When LiCaP (lithium calcium phosphide) in P$\bar{6}$2m is calculated with r2SCAN, the volume is 19.4 Å³/atom. When SnSi$_{2}$CGe$_{2}$ in I$\bar{4}$m2 is calculated with LDA (remark: doubtful), the density of states within about 0.2 eV of the Fermi level is 0.348 states/eV per atom. When KTlI$_{2}$ (potassium thallium iodide) in R3m is calculated with PBEsol, the elastic constant C13 is 12.15 GPa, the elastic constant C33 is 26.77 GPa, the elastic constant C44 is 9.75 GPa, the Poisson's ratio (Hill average) is 0.325, the longitudinal speed of sound in a polycrystal is 2.132 km/s and the transverse speed of sound in a polycrystal is 1.085 km/s. We ran r2SCAN on the Ba-Mg-Cu compound BaMgCu in P$\bar{6}$m2 and found that its density of states within about 0.2 eV of the Fermi level is 0.668 states/eV per atom, its mean Fermi velocity is 4.956 10⁵ m/s, its Drude plasma energy (mean over directions) is 4.197 eV, its Drude plasma energy (in the basal plane) is 4.532 eV, its Drude plasma energy (along c) is 3.428 eV and its resistivity times mean free path, ρλ (mean over directions) is 18.10 10⁻¹⁶ Ω m². We ran r²SCAN+D3(BJ)-ATM on Ba3HfZrTiO9 in P3m1 and found that its hole mass (harmonic mean over directions) is 1.259 m_e and its highest zone-centre vibration of the computed cell is 796.0 cm⁻¹. We ran PET-MAD-S 1.6 (machine-learned potential) on MgCdHg$_{3}$S$_{5}$ (magnesium cadmium mercury sulfide) in R3m and found that its elastic constant C44 is 12.35 GPa, its Poisson's ratio (Hill average) is 0.386, its longitudinal speed of sound in a polycrystal is 3.549 km/s, its transverse speed of sound in a polycrystal is 1.527 km/s and its elastic Debye temperature is 175.0 K. When CuAl$_{2}$AsTe$_{2}$ in I$\bar{4}$m2 is calculated with PBEsol, the electron effective mass is 0.15 m_e. When MgZn2Hg2Te5 in Imm2 is calculated with r2SCAN, the lowest optical phonon at the zone centre (negative if imaginary) is 21.80 cm⁻¹. When Cd3ZnS3Te in R3m is calculated with vdW-DF, the bulk modulus is 50 GPa. We ran PET-MAD-S 1.6+D3(BJ) (machine-learned potential) on HfPb2GeO8 in Immm and found that its lowest optical phonon at the zone centre (negative if imaginary) is 55.16 cm⁻¹. We ran HSE06 on CsPdO$_{6}$Cl in P312 and found that its lowest optical phonon at the zone centre (negative if imaginary) is 50.64 cm⁻¹. When FeGa$_{2}$Te$_{4}$ (iron gallium telluride) in P$\bar{4}$2m (-3.6% strain applied along the [001] axis) is calculated with PBEsol (remark: not the ground state), the lowest optical phonon at the zone centre (negative if imaginary) is 51.06 cm⁻¹. We ran PBEsol on delta-Pd2Al3 in P-3m1 (+2% biaxial strain in the (11-20) plane) and found that its lowest optical phonon at the zone centre (negative if imaginary) is 133.8 cm⁻¹. We ran OFR2 on BaCaCu4Si4N2 in Cmmm and found that its volume is 15.5 Å³/atom. When In$_{2}$Se (indium selenide) in Cmcm is calculated with BEEF-vdW, the calculated band gap is 0.00 eV. When Ca$_{2}$ZrMnO$_{6}$ (calcium zirconium manganese oxide) in Fm$\bar{3}$m (fixed Sr$_{2}$ZrMnO$_{6}$ cell) is calculated with PBEsol (remark: without LO-TO splitting), the highest zone-center phonon is 827 cm-1.